Calculated properties

| crystal | symmetry | case | method | result |
|---|---|---|---|---|
| InGaNSb | P3m1 | -0.5% biaxial strain in the (0001) plane | GGA-PBEsol | density of states within about 0.2 eV of the Fermi level 0.221 states/eV per atom; energy relative to the unstrained cell 0.477 meV/atom; mean in-plane stress, positive in tension -0.629 GPa |
| AlSi2NbO8 | I-4m2 | - | GGA-PBE | electron effective mass 1.55 electron masses |